Simulation summary

- NaGeAs [R3m]: optB88-vdW computed smallest direct gap 0.536 eV
- NiSrSi [No. 129]: r²SCAN+rVV10 formation energy -0.5 eV/atom
- Ru₄Sr₂Ge₂AsP [No. 38]: r²SCAN+SOC density of states within about 0.4 eV of the Fermi level 0.444 states/eV per atom, energy of mixing from SrRu2GeP and SrRu2GeAs in the I4mm structure -1.387 meV/atom
- Pt₃Mo [No. 166]: HSE06 lowest optical phonon at the zone centre (negative if imaginary) 52.50 cm⁻¹
- Cs₃H₂F [No. 164]: PBE0 computed smallest direct gap 4.663 eV
- zinc-blende cadmium telluride, +4.5% uniaxial strain along [110]: r²SCAN computed smallest direct gap 1.020 eV; vs experiment: unstrained CdTe (β, F-43m): band gap 1.44 eV (300 K)
- SrPbCu2O2S2 [P3m1]: r²SCAN+rVV10 formation energy -1.2 eV/atom
- NiWTi₂ [No. 123]: PBEsol volume 14 Å³/atom